First-principles data

Ca2MgPt2 (space group Immm), (111) top surface, current along [1-10], single crystal with fully diffuse surfaces | r2SCAN + a Boltzmann size-effect model (remark: not checked against measurements; its bulk resistivity comes from a calculation that missed its lab check) | resistivity at 295 K for a film thickness of 5 nm 24.0 μΩ cm | resistivity at 295 K for a film thickness of 10 nm 16.5 μΩ cm | resistivity at 295 K for a film thickness of 20 nm 12.4 μΩ cm
CrB-type AlZr, J ⟂ [100] within the (001) surface plane, single crystal, Fuchs-Sondheimer-type diffuse surfaces with p = 0 | r2SCAN + a Boltzmann size-effect model (remark: not checked against measurements; its bulk resistivity comes from a calculation that missed its lab check) | resistivity at 295 K for a film thickness of 5 nm 68.6 μΩ cm | resistivity at 295 K for a film thickness of 10 nm 59.0 μΩ cm | resistivity at 295 K for a film thickness of 20 nm 54.2 μΩ cm
hexagonal B₃Ru₂ (space group P6₃/mmc), J ⟂ [11̄00] within the (112̄0) surface plane, single crystal, Fuchs-Sondheimer-type diffuse surfaces with p = 0 | r2SCAN + a Boltzmann size-effect model (remark: not checked against measurements; its bulk resistivity comes from a calculation that missed its lab check) | resistivity at 295 K for a film thickness of 5 nm 15.7 μΩ cm | resistivity at 295 K for a film thickness of 10 nm 12.2 μΩ cm | resistivity at 295 K for a film thickness of 20 nm 10.2 μΩ cm
NiAs-type AuSn, Fuchs–Sondheimer p = 0, no grain-boundary scattering, averaged over orientations | PBEsol + a Boltzmann size-effect model (remark: not checked against measurements; its bulk resistivity comes from a calculation that missed its lab check) | resistivity at 295 K for a film thickness of 5 nm 21.2 μΩ cm | resistivity at 295 K for a film thickness of 10 nm 16.1 μΩ cm | resistivity at 295 K for a film thickness of 20 nm 13.3 μΩ cm | resistivity at 295 K for a film thickness of 50 nm 11.7 μΩ cm
tetragonal Pd₂Si₂Y (space group I4/mmm), J ∥ [010] on (101), single crystal, Fuchs-Sondheimer-type diffuse surfaces with p = 0 | r2SCAN + a Boltzmann size-effect model (remark: not checked against measurements; its bulk resistivity comes from a calculation that missed its lab check) | resistivity at 295 K for a film thickness of 5 nm 38.0 μΩ cm | resistivity at 295 K for a film thickness of 10 nm 29.1 μΩ cm | resistivity at 295 K for a film thickness of 20 nm 24.5 μΩ cm
ε-InNi, J ⟂ [0001] within the (101̄0) surface plane, single crystal, Fuchs-Sondheimer-type diffuse surfaces with p = 0 | r2SCAN + a Boltzmann size-effect model (remark: not checked against measurements; its bulk resistivity comes from a calculation that missed its lab check) | resistivity at 295 K for a film thickness of 5 nm 42.9 μΩ cm | resistivity at 295 K for a film thickness of 10 nm 33.6 μΩ cm | resistivity at 295 K for a film thickness of 20 nm 28.3 μΩ cm
tetragonal Cu₂Sc (space group I4/mmm), J ⟂ [010] within the (100) surface plane, single crystal, Fuchs-Sondheimer-type diffuse surfaces with p = 0 | r2SCAN + a Boltzmann size-effect model (remark: not checked against measurements; its bulk resistivity comes from a calculation that missed its lab check) | resistivity at 295 K for a film thickness of 5 nm 27.3 μΩ cm | resistivity at 295 K for a film thickness of 10 nm 21.6 μΩ cm | resistivity at 295 K for a film thickness of 20 nm 18.2 μΩ cm
C54 titanium digermanide (space group Fddd), (001)-oriented top face, current lying in the (001) plane and normal to [110], single-crystalline, specularity p = 0, setting with a < b < c | r2SCAN + a Boltzmann size-effect model (remark: not checked against measurements; its bulk resistivity comes from a calculation that missed its lab check) | resistivity at 295 K for a film thickness of 5 nm 22.7 μΩ cm | resistivity at 295 K for a film thickness of 10 nm 18.5 μΩ cm | resistivity at 295 K for a film thickness of 20 nm 16.0 μΩ cm
C49-titanium disilicide, J ⟂ [001] within the (100) surface plane, single crystal, Fuchs-Sondheimer-type diffuse surfaces with p = 0 | r2SCAN + a Boltzmann size-effect model (remark: not checked against measurements; its bulk resistivity comes from a calculation that missed its lab check) | resistivity at 295 K for a film thickness of 5 nm 79.6 μΩ cm | resistivity at 295 K for a film thickness of 10 nm 59.1 μΩ cm | resistivity at 295 K for a film thickness of 20 nm 47.8 μΩ cm
CrB-type scandium monosilicide, J ⟂ [11̄0] within the (111) surface plane, single crystal, Fuchs-Sondheimer-type diffuse surfaces with p = 0 | r2SCAN + a Boltzmann size-effect model (remark: not checked against measurements; its bulk resistivity comes from a calculation that missed its lab check) | resistivity at 295 K for a film thickness of 5 nm 52.6 μΩ cm | resistivity at 295 K for a film thickness of 10 nm 40.5 μΩ cm | resistivity at 295 K for a film thickness of 20 nm 33.8 μΩ cm
MAX-phase CGaV₂, J ∥ [1̄21̄0] on (101̄0), single crystal, Fuchs-Sondheimer-type diffuse surfaces with p = 0 | r2SCAN + a Boltzmann size-effect model (remark: not checked against measurements; its bulk resistivity comes from a calculation that missed its lab check) | resistivity at 295 K for a film thickness of 5 nm 27.7 μΩ cm | resistivity at 295 K for a film thickness of 10 nm 22.6 μΩ cm | resistivity at 295 K for a film thickness of 20 nm 19.9 μΩ cm
B2 IrAl (space group Pm-3m), (110) top surface, current along [001], single crystal with fully diffuse surfaces | r2SCAN + a Boltzmann size-effect model (remark: not checked against measurements; its bulk resistivity comes from a calculation that missed its lab check) | resistivity at 295 K for a film thickness of 5 nm 17.5 μΩ cm | resistivity at 295 K for a film thickness of 10 nm 12.0 μΩ cm | resistivity at 295 K for a film thickness of 20 nm 8.57 μΩ cm
fcc gold, Fuchs–Sondheimer p = 0, no grain-boundary scattering, averaged over orientations | r2SCAN + a Boltzmann size-effect model | resistivity at 295 K for a film thickness of 5 nm 10.0 μΩ cm | resistivity at 295 K for a film thickness of 10 nm 6.69 μΩ cm | resistivity at 295 K for a film thickness of 20 nm 4.82 μΩ cm | resistivity at 295 K for a film thickness of 50 nm 3.60 μΩ cm
S-phase Al₂CuMg, J ⟂ [100] within the (001) surface plane, single crystal, Fuchs-Sondheimer-type diffuse surfaces with p = 0 | r2SCAN + a Boltzmann size-effect model (remark: not checked against measurements; its bulk resistivity comes from a calculation that missed its lab check) | resistivity at 295 K for a film thickness of 5 nm 20.9 μΩ cm | resistivity at 295 K for a film thickness of 10 nm 15.4 μΩ cm | resistivity at 295 K for a film thickness of 20 nm 12.1 μΩ cm
L12 Au₃Cu, J ⟂ [001] within the (110) surface plane, single crystal, Fuchs-Sondheimer-type diffuse surfaces with p = 0 | r2SCAN + a Boltzmann size-effect model (remark: not checked against measurements; its bulk resistivity comes from a calculation that missed its lab check) | resistivity at 295 K for a film thickness of 5 nm 16.8 μΩ cm | resistivity at 295 K for a film thickness of 10 nm 11.0 μΩ cm | resistivity at 295 K for a film thickness of 20 nm 7.88 μΩ cm
hexagonal AlNTi₂ (space group P6₃/mmc), Fuchs–Sondheimer p = 0, no grain-boundary scattering, averaged over orientations | RPBE + a Boltzmann size-effect model (remark: not checked against measurements; its bulk resistivity comes from a calculation that missed its lab check) | resistivity at 295 K for a film thickness of 5 nm 35.1 μΩ cm | resistivity at 295 K for a film thickness of 10 nm 27.8 μΩ cm | resistivity at 295 K for a film thickness of 20 nm 24.0 μΩ cm | resistivity at 295 K for a film thickness of 50 nm 21.8 μΩ cm